Simulation summary

compound & space group & case & functional & remark & result \\
\hline
Ag₃PSe₄ & Pmn2₁ & Ti_{P} defect, 1 in 4 & r2SCAN & - & unit-cell parameter a 7.970 Å; lattice parameter b 7.355 Å; unit-cell parameter c 6.698 Å; average distance from the dopant site to its 4 nearest neighbors 2.397 Å; relative change in volume per atom 0.669 % \\
WAl₅ & P6₃22 & Mn_{W} defect, 1 in 6 & LDA & - & D(E) averaged from about 0.4 eV below to about 0.4 eV above EF 0.221 states/eV per atom \\
Pd3S2 & R32 & - & HSE06 & doubtful: it includes the strain energy of another functional's geometry & formation energy -0.3 eV per atom \\
silicon disulfide & P2₁/c & Ge_{Si} defect, 1 in 12 & r²SCAN+D3(BJ) & - & unit-cell parameter a 6.192 Å; lattice parameter b 7.825 Å; unit-cell parameter c 5.853 Å; average distance from the dopant site to its 4 nearest neighbors 2.221 Å; relative change in volume per atom 0.558 % \\
InGaAl₃As₅ & Cm & - & PET-OMAD-S (machine-learned potential) & - & formation energy -0.4 eV per atom \\
(100)-oriented Mg₈Bi surface & I4/mmm & 19.4 Å film & LDA & - & vacuum work function 3.6 eV \\
Ba₃Hf₂MnO₉ & P3̄m1 & - & PBEsol & - & formation energy -3.1 eV per atom \\
(112̄0)-oriented MgCu₂Se₂ surface & R3̄m & 11.7 Å film & PBEsol & - & ionization energy 4.8 eV \\
(101̄0)-oriented MgPd₃Cu₂ surface & P3̄m1 & 14.7 Å film & HSE06 & doubtful: it includes the strain energy of another functional's geometry & γ_surf 1.5 J/m2 \\
La₂Au₄GaSi₃ & P4̄m2 & Pb_{Si} defect (4-fold site), 1 in 12 & HSE06 & - & substitutional energy 0.5 eV \\
KTl4Br5 & Immm & Cl substituting for Br (site 1 of 3), 1 in 15 & PET-MAD-S 1.6 (machine-learned potential) & - & substitutional energy -0.2 eV \\
LiCo6Ge6 & P-31m & Ga substituting for Ge (site 3 of 3), 1 in 18 & HSE03 & - & D(E) averaged from about 0.4 eV below to about 0.4 eV above EF 0.319 states/eV per atom \\
Ru₂Co₃ & - & (100)-cut slab, about 11 Å thick ({211} on the underlying cubic axes), with Ag for the outermost Ru & HSE06 & - & net spin moment 1.6 Bohr magnetons per atom \\
(010)-oriented BaHfSe₃ surface & Cmcm & 10.7 Å film & optB88-vdW & - & ionization energy 4.3 eV \\
IrNiCu2 & P4mm & (110) surface, 5.5 Å film & HSE12s & doubtful: it includes the strain energy of another functional's geometry & γ_surf 2.0 J/m2 \\
WC-type niobium nitride & P6̄m2 & Y_{Nb} defect, 1 in 18 & PBEsol & - & substitutional energy 1.2 eV \\
SnSi₆CGe₆ & P1 & V_{Si}× defect (site 3 of 6), 28-atom cell & GFN1-xTB (tight binding) & - & D(E) averaged from about 0.4 eV below to about 0.4 eV above EF 0.435 states/eV per atom \\
TiPd₃Zn₂ & P4/mmm & - & r²SCAN+D3(BJ)-ATM & - & net spin moment 0.1 Bohr magnetons per atom \\
ZrInSb₂ & Amm2 & - & r²SCAN+rVV10 & - & D(E) averaged from about 0.4 eV below to about 0.4 eV above EF 0.323 states/eV per atom \\
ZrTa₂Si₂ & P4/mbm & - & PBEsol & - & C33 309.3 GPa; C44 134.2 GPa; Poisson's ratio νH in the Hill approximation 0.238; longitudinal sound velocity vl (polycrystalline) 5.869 km s⁻¹; transverse elastic wave velocity in the polycrystal 3.443 km s⁻¹; ΘD (elastic) 448.8 K \\
PdSe2 & Pa-3 & - & LDA & - & D(E) averaged from about 0.4 eV below to about 0.4 eV above EF 0.570 states/eV per atom \\
Sr3Cu2Sn4 & C2/m & - & r2SCAN & - & volume per atom 29 Å³ per atom \\
Hf₂Pd₂Au & Cmcm & - & r2SCAN & - & computed band-gap energy 0.0 eV \\
ordered Cd₀.₅Hg₀.₅Te & - & (001)-cut slab, about 12 Å thick (on the ordered crystal's own axes), with S for the outermost Te & HSE06 & - & CBM depth below vacuum 4.1 eV \\